{"compound": "atomic Cl adsorbed on hydroxylated α-Al2O3(1-102), with 4.1 terminal OH and 4.1 bridging OH per nm²", "system": "coverage 0.82 per nm²", "method": "r2SCAN+rVV10", "shortest adsorbate–surface Cl–Al distance [angstrom]": 2.37}
{"compound": "adsorbed Al(CH3)2Cl on NiAl(110) (mixed Al/Ni termination, CO precoverage 8.5 nm⁻²)", "system": "0.94 nm² cell", "method": "rev-vdW-DF2", "shortest Cl-Al distance (adsorbate Cl, surface Al) [angstrom]": 2.42, "length of the Al–C bond in the adsorbed state [angstrom]": 1.95, "length of the Al–Cl bond in the adsorbed state [angstrom]": 2.35}
{"compound": "ZrCl4 adsorbate on a clean AlN(10-10) substrate", "system": "coverage 1.08 per nm², intact", "method": "r2SCAN+rVV10", "shortest adsorbate–surface Cl–Al distance [angstrom]": 2.28, "shortest adsorbate–surface Zr–N distance [angstrom]": 2.09, "largest change in zirconium-chlorine bond length on adsorption [angstrom]": 0.365}
{"compound": "Cl2 adsorbed on the clean Al(111) surface", "system": "coverage 0.91 per nm², reacted: split into 2 × Cl (on Al), 1 Cl-Cl bond opened", "method": "vdW-DF2", "shortest adsorbate–surface Cl–Al distance [angstrom]": 2.19}
{"compound": "Al(C2H5)3Cl adsorbed on θ-CuAl2(001) with Al termination", "method": "rev-vdW-DF2", "shortest Cl-Al distance (adsorbate Cl, surface Al) [angstrom]": 2.34, "max. Al-C bond length (adsorbate) [angstrom]": 2.04, "maximum C–C bond distance in the adsorbate [angstrom]": 1.54, "length of the Al–Cl bond in the adsorbed state [angstrom]": 2.41}